r2SCAN run on BaPd2Al (P63/mmc) finished: electrons per atom (filled shells, Ba 5p) = 6.0, band centre from the Fermi level (filled shells, Ba 5p) = -13.83 eV, electrons per atom (filled shells, Pd 4d) = 9.5, band centre from the Fermi level (filled shells, Pd 4d) = -3.13 eV, electrons per atom (filled shells, Al 3p) = 2.3, band centre from the Fermi level (filled shells, Al 3p) = -2.73 eV
r2SCAN run on Ca3Ba4 (I4/mmm) finished: electrons per atom (filled shells, Ba 5p) = 6.0, band centre from the Fermi level (filled shells, Ba 5p) = -14.55 eV
r2SCAN run on HfAu4 (Pnma) finished: electrons per atom (filled shells, Hf 5d) = 3.2, band centre from the Fermi level (filled shells, Hf 5d) = -3.35 eV, electrons per atom (filled shells, Au 5d) = 9.6, band centre from the Fermi level (filled shells, Au 5d) = -5.02 eV
r2SCAN run on Bi2In8Ir (P-1) finished: electrons per atom (filled shells, Ir 5d) = 8.2, band centre from the Fermi level (filled shells, Ir 5d) = -2.76 eV, electrons per atom (filled shells, In 5s) = 1.2, band centre from the Fermi level (filled shells, In 5s) = -5.29 eV, electrons per atom (filled shells, In 5p) = 1.8, band centre from the Fermi level (filled shells, In 5p) = -3.56 eV
r2SCAN+rVV10 run on caesium triiodide (Pnma) finished: electrons per atom (filled shells, Cs 5p) = 6.0, band centre from the valence band top (filled shells, Cs 5p) = -7.25 eV, electrons per atom (filled shells, I 5p) = 5.2, band centre from the valence band top (filled shells, I 5p) = -1.36 eV
r2SCAN run on Pt3Co3Zr2 (Pmmm) finished: electrons per atom (filled shells, Zr 4d) = 3.1, band centre from the Fermi level (filled shells, Zr 4d) = -3.35 eV, electrons per atom (filled shells, Co 3d) = 7.8, band centre from the Fermi level (filled shells, Co 3d) = -1.98 eV, electrons per atom (filled shells, Pt 5d) = 8.9, band centre from the Fermi level (filled shells, Pt 5d) = -4.07 eV
r2SCAN+rVV10 run on C10H18N2O7Zn (P-1) finished: electrons per atom (filled shells, N 2p) = 4.1, band centre from the valence band top (filled shells, N 2p) = -4.76 eV, electrons per atom (filled shells, H 1s) = 0.5, band centre from the valence band top (filled shells, H 1s) = -5.54 eV, electrons per atom (filled shells, Zn 3d) = 9.9, band centre from the valence band top (filled shells, Zn 3d) = -4.03 eV
r2SCAN run on Sc4C2O (R-3m) finished: electrons per atom (filled shells, Sc 3d) = 1.7, band centre from the Fermi level (filled shells, Sc 3d) = -2.73 eV, electrons per atom (filled shells, C 2p) = 3.5, band centre from the Fermi level (filled shells, C 2p) = -2.36 eV, electrons per atom (filled shells, O 2p) = 5.0, band centre from the Fermi level (filled shells, O 2p) = -5.78 eV
r2SCAN run on Ga5Zn3Ba2 (P-4m2) finished: electrons per atom (filled shells, Ga 4p) = 2.5, band centre from the Fermi level (filled shells, Ga 4p) = -2.78 eV
r2SCAN run on AlFe5W2B2 (P4/mbm) finished: electrons per atom (filled shells, B 2p) = 2.7, band centre from the Fermi level (filled shells, B 2p) = -4.82 eV
r2SCAN run on Pt5Pd4Co (P4/mmm) finished: electrons per atom (filled shells, Co 3d) = 7.6, band centre from the Fermi level (filled shells, Co 3d) = -2.87 eV, electrons per atom (filled shells, Pd 4d) = 9.2, band centre from the Fermi level (filled shells, Pd 4d) = -2.78 eV, electrons per atom (filled shells, Pt 5d) = 9.0, band centre from the Fermi level (filled shells, Pt 5d) = -3.25 eV
r2SCAN run on Ag2AuSbS4 (Pmn21) finished: electrons per atom (filled shells, Sb 5p) = 2.5, electrons per atom (filled shells, S 3p) = 4.7, band centre from the valence band top (filled shells, S 3p) = -3.18 eV
r2SCAN run on BiPt2O4 (I41/a) finished: electrons per atom (filled shells, O 2p) = 4.9, band centre from the Fermi level (filled shells, O 2p) = -4.75 eV
r2SCAN+U run on dibarium ferrite (Imma) finished: electrons per atom (filled shells, Ba 5p) = 5.9, band centre from the valence band top (filled shells, Ba 5p) = -10.85 eV, electrons per atom (filled shells, Fe 3d) = 5.8, band centre from the valence band top (filled shells, Fe 3d) = -5.49 eV, electrons per atom (filled shells, O 2p) = 5.3, band centre from the valence band top (filled shells, O 2p) = -2.29 eV
r2SCAN run on GaIrCa (Imma) finished: electrons per atom (filled shells, Ir 5d) = 8.3, band centre from the Fermi level (filled shells, Ir 5d) = -2.41 eV, electrons per atom (filled shells, Ga 4s) = 1.2, band centre from the Fermi level (filled shells, Ga 4s) = -7.02 eV, electrons per atom (filled shells, Ga 4p) = 2.6, band centre from the Fermi level (filled shells, Ga 4p) = -3.24 eV
r2SCAN run on Cu5Au6Ga (Immm) finished: electrons per atom (filled shells, Cu 3d) = 9.8, band centre from the Fermi level (filled shells, Cu 3d) = -2.56 eV, electrons per atom (filled shells, Au 5d) = 9.7, band centre from the Fermi level (filled shells, Au 5d) = -4.95 eV, electrons per atom (filled shells, Ga 4s) = 1.4, band centre from the Fermi level (filled shells, Ga 4s) = -7.14 eV
r2SCAN run on CuPtPdSc (F-43m) finished: electrons per atom (filled shells, Cu 3d) = 9.8, band centre from the Fermi level (filled shells, Cu 3d) = -2.46 eV
r2SCAN+rVV10 run on C9H14N2O2 (P21) finished: electrons per atom (filled shells, N 2p) = 3.6, band centre from the valence band top (filled shells, N 2p) = -5.02 eV
r2SCAN run on SnNiLu (Pnma) finished: electrons per atom (filled shells, Sn 5s) = 1.3, band centre from the Fermi level (filled shells, Sn 5s) = -8.08 eV, electrons per atom (filled shells, Sn 5p) = 3.1, band centre from the Fermi level (filled shells, Sn 5p) = -3.00 eV
r2SCAN run on Ga2BaSi2 (Pnma) finished: electrons per atom (filled shells, Si 3p) = 3.1, band centre from the Fermi level (filled shells, Si 3p) = -3.18 eV
r2SCAN run on GaZn4Pd3Sr2 (P-4m2) finished: electrons per atom (filled shells, Pd 4d) = 9.6, band centre from the Fermi level (filled shells, Pd 4d) = -3.01 eV, electrons per atom (filled shells, Zn 3d) = 10, band centre from the Fermi level (filled shells, Zn 3d) = -7.33 eV, electrons per atom (filled shells, Ga 4s) = 1.6, band centre from the Fermi level (filled shells, Ga 4s) = -6.08 eV
r2SCAN+rVV10 run on Cr2Se2BrCl (Pmm2) finished: electrons per atom (filled shells, Cr 3d) = 4.7, band centre from the valence band top (filled shells, Cr 3d) = -2.17 eV, electrons per atom (filled shells, Se 4p) = 4.5, band centre from the valence band top (filled shells, Se 4p) = -2.78 eV, electrons per atom (filled shells, Br 4p) = 5.4, band centre from the valence band top (filled shells, Br 4p) = -2.73 eV
r2SCAN+rVV10 run on AuCs2Cl5 (I4mm) finished: electrons per atom (filled shells, Cs 5p) = 6.0, band centre from the valence band top (filled shells, Cs 5p) = -6.92 eV, electrons per atom (filled shells, Au 5d) = 9.0, band centre from the valence band top (filled shells, Au 5d) = -4.32 eV, electrons per atom (filled shells, Cl 3p) = 5.5, band centre from the valence band top (filled shells, Cl 3p) = -2.22 eV
r2SCAN+rVV10 run on VMn2Tl3Te6 (C2/m) finished: electrons per atom (filled shells, Tl 6s) = 1.8, band centre from the Fermi level (filled shells, Tl 6s) = -5.28 eV, electrons per atom (filled shells, Tl 6p) = 1.2, electrons per atom (filled shells, Mn 3d) = 5.4, band centre from the Fermi level (filled shells, Mn 3d) = -3.50 eV, electrons per atom (filled shells, V 3d) = 3.8